Mo₃ReS₅Se₃ (Cm) / r2SCAN+rVV10 / electronic DOS in a window of about ±0.4 eV centered on the Fermi energy: 0.246 states/eV per atom